First-principles data

ωB97M-V//r²SCAN+rVV10 predicts that the reaction O-H* + Hf(MeCp)2Me(OMe) → O-Hf(MeCp)2(OMe)* + CH4 (Hf(MeCp)2Me(OMe) = methoxo(methyl)bis(methylcyclopentadienyl)hafnium) at a full inhibitor layer of (dimethylamino)trimethylsilane (bound by SiMe3(NMe2) + H* → SiC3H9* + C2H7N; 2.5 per nm²), less one molecule per cell, on amorphous HfO2 film surface with an areal OH density of 6.7/nm² (1.19 nm² cell) (remark: not checked against measurements; a spectator ligand has slipped on or left its metal; one patch of a glass that a learned potential made) has a reaction energy from the separated reactants to the adsorbed products of -1.43 eV.